Computed values

[ωB97M-V//ωB97X-D3(BJ)] gas-phase ion-pair dissociation e⁻ + SeH(CF₃) → Se(CF₃)⁺ + H⁻ + e⁻ (remark: not checked against measurements): thermodynamic threshold (T = 0 K) = 12.45 eV
[CCSD(T)//ωB97X-D3(BJ)] gas-phase dissociative ionization e⁻ + SeEtF → SeEt + F⁺ + 2 e⁻ (remark: not checked against measurements): thermodynamic threshold (T = 0 K) = 20.82 eV
[ωB97M-V//ωB97X-D3(BJ)] gas-phase dissociative ionization e⁻ + ZrCl3(NMe2) → ZrCl2(NMe2) + Cl⁺ + 2 e⁻ (remark: not checked against measurements): thermodynamic threshold (T = 0 K) = 17.98 eV
[PBE0-D3(BJ)//ωB97X-D3(BJ)] gas-phase dissociative ionization e⁻ + HfCl3(Me-amd) → HfCl2(Me-amd) + Cl⁺ + 2 e⁻, Me-amd: N,N'-dimethylacetamidinato (remark: not checked against measurements): thermodynamic threshold (T = 0 K) = 18.12 eV
[B2GP-PLYP-D3(BJ)//ωB97X-D3(BJ)] the gas-phase dissociative electron attachment e⁻ + CF3CH2CF3 → CF3CH2CF2 + F⁻, parent molecule: 1,1,1,3,3,3-hexafluoropropane (remark: not checked against measurements): thermodynamic threshold (T = 0 K) = 1.89 eV
[B2GP-PLYP-D3(BJ)//ωB97X-D3(BJ)] loss of H⁻ from RuH₂Cl₂ on gas-phase electron attachment to leave neutral RuHCl₂ (remark: not checked against measurements): thermodynamic threshold (T = 0 K) = 1.92 eV
[PBE0-D3(BJ)//ωB97X-D3(BJ)] gas-phase ion-pair formation e⁻ + AcOMe → CH3CO⁺ + OCH3⁻ + e⁻, parent molecule: methyl acetate (remark: not checked against measurements): thermodynamic threshold (T = 0 K) = 9.78 eV
[PBE0-D3(BJ)//ωB97X-D3(BJ)] the gas-phase dissociative ionization e⁻ + Ru(NH2)3 → Ru(NH2)2 + NH2⁺ + 2 e⁻ (remark: not checked against measurements; a ground state's spin is unsure): thermodynamic threshold (T = 0 K) = 14.38 eV
[r2SCAN-D4//ωB97X-D3(BJ)] MoSCl₂⁺ formation from gas-phase MoSCl₃ (e⁻ + MoSCl₃ → MoSCl₂⁺ + Cl + 2e⁻) (remark: not checked against measurements): thermodynamic threshold (T = 0 K) = 12.15 eV
[B2GP-PLYP-D3(BJ)//ωB97X-D3(BJ)] reaction SnOI(g) + e⁻ → SnI⁻(g) + O(g) (remark: not checked against measurements): thermodynamic threshold (T = 0 K) = 1.80 eV
[PBE0-D3(BJ)//ωB97X-D3(BJ)] electron-induced loss of a singly charged oxygen cation from gas-phase ReO₂Br leaving neutral ReOBr and 2 free electrons (remark: not checked against measurements): thermodynamic threshold (T = 0 K) = 20.47 eV
[ωB97M-V//ωB97X-D3(BJ)] PH₃⁺ + B⁻ ion-pair channel in gas-phase electron–B(PH₃) collisions (remark: not checked against measurements; a ground state's spin is unsure): thermodynamic threshold (T = 0 K) = 9.91 eV